Simulation summary

formula, space group, system, method, remark, result
clean Cu(111), -, "reaction Cl* + SiMe3* → SiMe3Cl (ligand's removal by a reducing agent's fragment; following SiMe3Cl → SiMe3* + Cl*; the grafted Si is bonded to three Cu of the surface), 0.88 nm² cell", transition-state theory on rev-vdW-DF2//r2SCAN+rVV10, not checked against measurements, log10 of the rate constant in s⁻¹ at 100 °C -3.1; log10 of the rate constant in s⁻¹ at 200 °C 0.3; log10 of the rate constant in s⁻¹ at 300 °C 2.5; log10 of the rate constant in s⁻¹ at 400 °C 4.1
reactant complex of the gas-phase reaction Al(CH3CH(CH3)O)(CH3)2 + SiH3OH → Al(OSiH3)(CH3)2 + CH3CH(CH3)OH, -, "singlet; second reactant: a molecular model of a lone silanol, in its smallest model; surface modeled: silica", ωB97M-V//ωB97X-D3(BJ), not checked against measurements, "H_rel (298 K, separated reactants as zero) -72.7 kJ/mol"
anatase TiO2 co-doped with 1 Al substituting for Ti and 1 interstitial Li per 8 formula units, -, "lowest arrangement found, stress-free, space group P222", DD-PBE0 on r2SCAN+rVV10 geometries, not checked against measurements, calculated band-gap energy 3.53 eV
a parallel bilayer of WSe2 sliding from AbA BcB to AbA CaC stacking, -, "at +4% biaxial strain, sites lettered from the bottom, anions in capitals", DFT (LDA), not checked against measurements, 2D elastic tensor component C11 of one layer 98.9 N/m; 2D elastic tensor component C12 of one layer 18.9 N/m
first intermediate in the aqueous cleavage of the Si-Si bond of SiH3-SiH3 (a cluster model of silicon) by OH⁻, -, "3 further explicit waters, etchant at 1 mol/L, associative path; at this point: adduct", B3LYP-D4/C-PCM, -, Si(central)–Si(leaving) bond length 2.355 Å; new Si–O bond length 1.913 Å; ∠(new ligand–central atom–leaving group) 94 deg
wurtzite AlN with 6.25% Zn and 2.08% Mo on the cation sublattice, -, "stress-free, one quasi-random Al44Zn3MoN48 cell", r2SCAN+rVV10, -, mean BEC of N perpendicular to c -2.54 e; mean Z*_zz of N (z ∥ c) -2.71 e
ZrCl4 on alpha-cristobalite SiO2(101) bearing 4.9 surface F per nm², -, "coverage 0.61 per nm², intact", r2SCAN+rVV10, -, "shortest interfacial Zr-F bond, adsorbate Zr to substrate F 2.58 Å; largest Zr-Cl bond length change, adsorbed minus free molecule 0.034 Å"
single H atom inserted into amorphous Pd78Cu6Si16, -, "mean over cells, without zero-point energy", RPBE on rescaled r2SCAN geometries, the same calculation in r2SCAN missed its lab check on diffusion barriers; for H in metallic glasses such barriers are mostly above the measured ones; a learned potential made the glass, "permeation activation energy (per atom, referenced to gas-phase H2) 0.23 eV"
"AlMe2Cl adsorbed on TiN(111), with a full layer of F in the places of the next N", -, "coverage 1.08 per nm², intact", r2SCAN+rVV10, "not checked against measurements; an idealized termination; counts from the monomer, though the vapour can be largely dimers", adsorption energy (negative if bound) -0.58 eV
the reactant complex of the gas-phase addition MoO2Cl2 + NH3 → MoO(NH2)(OH)Cl2, -, singlet, r2SCAN-D4//ωB97X-D3(BJ), not checked against measurements, "H_rel (298 K, separated reactants as zero) -67.9 kJ/mol"
"Si(100)-(2×1), with one H on each dimer atom", -, "Hf atom (in C12H30HfN3; bonded to 3 N, and to Si of the surface) of the adsorbed product of the step Si-H* + Hf(NEt2)4 → Si-Hf(NEt2)3* + HNEt2, coverage 0.85 per nm²", r2SCAN ΔSCF on r2SCAN+rVV10 geometries, not checked against measurements; the product may have lower forms; less sure for a transition metal in a compound, core-level Hf 4f7/2 binding-energy shift (relative to Hf bonded to 4 N in gaseous Hf(NEt2)4) 0.03 eV; initial-state part of the Hf 4f7/2 shift (relative to Hf bonded to 4 N in gaseous Hf(NEt2)4) 1.35 eV; final-state (screening) part of the Hf 4f7/2 shift (relative to Hf bonded to 4 N in gaseous Hf(NEt2)4) -1.32 eV
"HfO2:(Y,F) in the polar Pca2₁ phase, 6.25% cation-site Y and 3.12% anion-site F", -, "stress-free, one quasi-random Hf30Y2O62F2 cell, uniform polarization reversal through the tetragonal structure", DFT-r2SCAN, the same calculation in r2SCAN+rVV10 missed its lab check; the tetragonal structure is distorted; real films switch at far lower fields, "intrinsic E_c from the steepest slope of the path (forward) 17.6 MV/cm; intrinsic coercive field for backward switching, from the steepest slope of the energy path 15.9 MV/cm"
amorphous phase of In-Ga-Zn-O with 2:1:1 cation stoichiometry, -, "Ga atom (bonded to 4 O; 2.74 Å from the defect) at an O vacancy holding one H (charge +1; as H on metal; the missing O was bonded to 1 In and 2 Ga; nearest metals In at 1.9 Å, Ga at 2.4 Å, Ga at 2.7 Å, Zn at 3.2 Å and Zn at 3.3 Å)", DFT-r2SCAN, "such values missed their lab check; a learned potential made the glass; the sign means little, as η is near 1", NQCC C_Q for Ga-71 18.8 MHz; asymmetry parameter η of the electric field gradient tensor 0.93
"cerium-doped HfO2 in the polar Pca2_1 phase, Ce on 6.25% of cation sites", -, "(111) film at +1% biaxial strain, one quasi-random Hf30Ce2O64 cell, single domain, axis 1 the long one and 3 along the polarization as counted from fluorite", DFT-r2SCAN, not checked against measurements, elastic constant C11 330 GPa; elastic constant C22 396 GPa; elastic constant C33 390 GPa; elastic constant C23 126 GPa; elastic constant C13 93 GPa; elastic constant C12 125 GPa
Os (osmium), P63/mmc, "free-standing [10-10] nanowire (d = 1.65 nm), 72 atoms per repeat", RPBE on rescaled r2SCAN geometries, -, density of states at the Fermi level 0.970 states/(eV atom)
single interstitial Mo atom in a-TiO2, -, "charge +6, Fermi level at mid-gap, mean over cells' lowest sites", PBEsol on r2SCAN geometries, not checked against measurements; a learned potential made the glass, formation energy in the Mo-rich limit (bulk Mo reference) -4.65 eV; E_sol (ref. free Mo atom) -11.77 eV
ZnO (zinc monoxide), -, "nitrogen in an interstitial position, charge +1, spin 1, about Cs symmetry, nucleus: Zn with 3 O at 1.92 to 1.93 Å and 1 N at 2.07 Å, 2.07 Å from the atom with the most spin, mean of 2 alike", PBEsol on HSE06 geometries, -, C_Q(⁶⁷Zn) 35.8 MHz; Voronoi atomic spin population ρ 0.062 electrons
the reaction MoCpN(CO)* → MoCp(CO)* + N* on Mo(110), -, -, harmonic transition-state theory on optB88-vdW//rev-vdW-DF2, the same calculation in rev-vdW-DF2 missed its lab check on barriers, log10 of the rate constant of the forward reaction in s⁻¹ at 200 °C 4.5; log10 of the rate constant of the forward reaction in s⁻¹ at 300 °C 6.1; log10 of the rate constant of the forward reaction in s⁻¹ at 400 °C 7.1
gaseous PhSH, -, name: benzenethiol, ωB97M-V without VV10//ωB97X-D3(BJ), not checked against measurements, orientationally averaged static electronic polarizability 13.8 Å3
gaseous CBr2⁻, -, "doublet, anion of: dibromomethylene", ωB97X-D3(BJ), -, r(C-Br) (center to ligand) 2.027 Å; ∠Br–C–Br 104 deg
amorphous InGaZnO4 with a low mass density of 5.53 g cm⁻³, -, "In atom (bonded to 4 O at 2.02 to 2.07 Å), defect-free, quenched sample 8", HSE06 on r2SCAN geometries, "such values missed their lab check, which had only other elements; a learned potential made the glass", ¹¹⁵In nuclear quadrupole coupling constant (C_Q) 146 MHz
SiCl3CH2CHCH2* → SiCl2CH2CHCH2* + Cl* on Ni/Si-terminated NiSi(111), -, -, harmonic transition-state theory on r2SCAN+rVV10//rev-vdW-DF2, the same calculation in rev-vdW-DF2 missed its lab check on barriers, "log10 of the rate constant of the forward reaction in s⁻¹ at 200 °C 4.0; log10 of the rate constant of the forward reaction in s⁻¹ at 300 °C 5.4; log10 of the rate constant of the forward reaction in s⁻¹ at 400 °C 6.4; log10 of the reverse rate constant in s⁻¹ at 300 °C, per site at unit coverages -5.9; base-10 logarithm of the reactive sticking coefficient at 300 °C 0.0"
"(2,4-dimethylpentadienyl)(ethylcyclopentadienyl)ruthenium adsorbed on hydroxylated anatase TiO2(001), with 4.7 terminal OH per nm²", -, "coverage 0.78 per nm², intact", ωB97M-V//r2SCAN+rVV10, not checked against measurements; the real surface's reconstruction is left out, adsorption energy (negative if bound) -1.15 eV
clean (001)-oriented C54 TiSi2 surface, -, "surface Ti atom (bonded to 8 Si, and to O of the adsorbate; level with the adsorbate-free surface's top heavy atom) beside intact adsorbed H2O, coverage 0.64 per nm²", r2SCAN+rVV10, "the thin slab distorts; the surface is metastable, as it has a lower form", shortest Ti–Si bond length 2.56 Å; maximum Ti–Si bond length 2.91 Å; d(Ti–O_ads) 2.20 Å
formation of the SbCl2⁺/Br⁻ ion pair in electron collisions with free SbCl2Br molecules, -, -, B2GP-PLYP-D3(BJ)//ωB97X-D3(BJ), not checked against measurements, minimum energy thermochemically required for the reaction at 0 K 7.84 eV
amorphous phase of In-Ga-Zn-O with 1:3:2 cation stoichiometry, -, "Ga atom (bonded to 4 O; 1.94 Å from the defect) at an O vacancy (charge 0; the missing O was bonded to 3 Ga; nearest metals Ga at 1.4 Å, Ga at 1.7 Å, Ga at 1.9 Å, Zn at 3.5 Å and Zn at 3.5 Å)", DFT-r2SCAN, such values missed their lab check; a learned potential made the glass, NQCC C_Q for Ga-71 27.9 MHz; asymmetry parameter η of the electric field gradient tensor 0.36
AlAs (aluminium arsenide), -, bromine-on-arsenic substitution, r2SCAN with HSE06 band edges, -, "zero-phonon line energy E_ZPL for capture of a hole by the defect with charge +1 1.58 eV; lattice reorganization energy λ (h⁺ capture, initial q = +1) 0.49 eV; mean energy of the phonons coupled to hole capture by a centre of charge +1 27 meV; lower-bound Huang-Rhys factor for capture of a hole by the defect with charge +1 18.1; classical barrier for nonradiative hole capture in charge state +1 0.62 eV; free-to-bound emission linewidth at room temperature (hole capture in charge state +1) 0.39 eV"
Ta, Im-3m, "free-standing 0.46 nm diameter [100] nanowire, 3 atoms per repeat", DFT-r2SCAN, "not checked against measurements; magnetic here, unlike the bulk, perhaps spuriously", "excess energy with respect to bulk at 0 K 2.894 eV per atom; energy relative to bulk, normalised to the nominal surface area (T = 0 K) 2.93 J m-2"
the gas-phase reaction Zn(nPr)Cl → ZnCl + nPr, -, -, a collision-limit estimate on CCSD(T)//PBE0-D3(BJ), not checked against measurements, upper bound on log10(k∞/s⁻¹) at 200 °C -15.8; upper bound on log10(k∞/s⁻¹) at 300 °C -9.8; upper bound on log10(k∞/s⁻¹) at 400 °C -5.5
CH3N adsorbed on Si-terminated TiSi(210) (axes b < c < a), -, -, rev-vdW-DF2, this method missed its lab check, "formation energy (gas-phase references: CH4, NH3, H2) -0.13 eV"
GaAl7N8, Cm, "Pt on Al's site, an ordered alloy, on the 2a site with 4 N neighbours at a mean 1.90 Å, with the pure elements as reservoirs", DFT-HSE06, a hybrid suits this metal reservoir poorly; not checked against measurements, energy of formation for net charge -2 with the electron chemical potential at the VBM 13.91 eV; energy of formation for net charge -3 with the electron chemical potential at the VBM 18.15 eV
gaseous Ag(hfac)(OH2), -, hfac: hexafluoroacetylacetonato, PBE0-D3(BJ), -, min. d(Ag-O) (central atom–ligand) 2.149 Å; maximum Ag-O distance between the central atom and its ligands 2.390 Å; IAO charge on the central Ag 0.73 e; central-atom Ag charge from Bader charge analysis 0.72 e